compound & space group & functional & result \\
\hline
Pd$_{3}$RhGe$_{4}$ & Pm & r²SCAN & electrons per atom (filled shells, Rh 4d) 8.4; band centre from the Fermi level (filled shells, Rh 4d) -3.00 eV; electrons per atom (filled shells, Pd 4d) 9.2; band centre from the Fermi level (filled shells, Pd 4d) -3.93 eV; electrons per atom (filled shells, Ge 4s) 1.5; band centre from the Fermi level (filled shells, Ge 4s) -9.01 eV \\
Pd$_{2}$LaSi$_{2}$ & P4/nmm & r²SCAN & electrons per atom (filled shells, La 5d) 2.2; band centre from the Fermi level (filled shells, La 5d) -2.62 eV; electrons per atom (filled shells, La 4f) 0.2; band centre from the Fermi level (filled shells, La 4f) -2.12 eV; electrons per atom (filled shells, Pd 4d) 9.2; band centre from the Fermi level (filled shells, Pd 4d) -3.96 eV \\
C$_{12}$H$_{11}$Br$_{2}$HgN$_{3}$O$_{2}$ & P-1 & r²SCAN+rVV10 & electrons per atom (filled shells, Hg 5d) 9.9; band centre from the valence band top (filled shells, Hg 5d) -6.62 eV; electrons per atom (filled shells, C 2p) 2.6; band centre from the valence band top (filled shells, C 2p) -5.39 eV; electrons per atom (filled shells, O 2p) 4.4; band centre from the valence band top (filled shells, O 2p) -4.00 eV \\
PdNi$_{3}$Ca$_{2}$As$_{4}$ & P-4m2 & r²SCAN & electrons per atom (filled shells, Ni 3d) 8.9; band centre from the Fermi level (filled shells, Ni 3d) -2.02 eV; electrons per atom (filled shells, Pd 4d) 9.3; band centre from the Fermi level (filled shells, Pd 4d) -3.55 eV; electrons per atom (filled shells, As 4s) 1.7; band centre from the Fermi level (filled shells, As 4s) -11.58 eV \\
ErPmK$_{2}$Te$_{4}$ & P2/m & r²SCAN+rVV10 & electrons per atom (filled shells, K 3p) 6.0; band centre from the valence band top (filled shells, K 3p) -13.78 eV; electrons per atom (filled shells, Pm 5d) 1.9; electrons per atom (filled shells, Er 5d) 1.8; electrons per atom (filled shells, Te 5s) 1.7; band centre from the valence band top (filled shells, Te 5s) -10.12 eV \\
Ni$_{4}$Sc & C2/m & r²SCAN & electrons per atom (filled shells, Sc 3d) 1.9; band centre from the Fermi level (filled shells, Sc 3d) -2.47 eV; electrons per atom (filled shells, Ni 3d) 8.9; band centre from the Fermi level (filled shells, Ni 3d) -2.03 eV \\
AlLaGe$_{2}$O$_{7}$ & P2$_{1}$/c & r²SCAN & electrons per atom (filled shells, La 5d) 1.1; band centre from the valence band top (filled shells, La 5d) -2.75 eV; electrons per atom (filled shells, La 4f) 0.2; band centre from the valence band top (filled shells, La 4f) -1.91 eV; electrons per atom (filled shells, Al 3p) 0.6; band centre from the valence band top (filled shells, Al 3p) -3.74 eV \\
Zr6CoAu2 & P-62m & r²SCAN & electrons per atom (filled shells, Zr 4d) 3.1; band centre from the Fermi level (filled shells, Zr 4d) -1.67 eV; electrons per atom (filled shells, Co 3d) 7.9; band centre from the Fermi level (filled shells, Co 3d) -2.31 eV; electrons per atom (filled shells, Au 5d) 9.5; band centre from the Fermi level (filled shells, Au 5d) -5.33 eV \\
Li3(TeO3)(OH) & P21/m & r²SCAN+rVV10 & electrons per atom (filled shells, H 1s) 0.3; band centre from the valence band top (filled shells, H 1s) -4.85 eV; electrons per atom (filled shells, Te 5s) 1.2; band centre from the valence band top (filled shells, Te 5s) -7.97 eV; electrons per atom (filled shells, Te 5p) 2.0; band centre from the valence band top (filled shells, Te 5p) -3.93 eV \\
PtPr$_{2}$O$_{4}$ & Cmce & r²SCAN & electrons per atom (filled shells, Pr 5d) 1.3; band centre from the valence band top (filled shells, Pr 5d) -2.98 eV; electrons per atom (filled shells, Pt 5d) 8.3; band centre from the valence band top (filled shells, Pt 5d) -2.52 eV; electrons per atom (filled shells, O 2p) 4.9; band centre from the valence band top (filled shells, O 2p) -2.86 eV \\
AlIn$_{3}$Ba$_{4}$ & Pmm2 & r²SCAN & electrons per atom (filled shells, Ba 5p) 6.0; band centre from the Fermi level (filled shells, Ba 5p) -14.20 eV; electrons per atom (filled shells, In 5s) 1.5; band centre from the Fermi level (filled shells, In 5s) -5.09 eV; electrons per atom (filled shells, In 5p) 2.8; band centre from the Fermi level (filled shells, In 5p) -1.28 eV \\
La$_{2}$Sr$_{4}$Sb$_{3}$O$_{2}$ & I4/mmm & r²SCAN+rVV10 & electrons per atom (filled shells, La 5d) 1.8; band centre from the Fermi level (filled shells, La 5d) -3.11 eV; electrons per atom (filled shells, La 4f) 0.2; band centre from the Fermi level (filled shells, La 4f) -3.01 eV; electrons per atom (filled shells, Sb 5s) 1.7; band centre from the Fermi level (filled shells, Sb 5s) -9.60 eV \\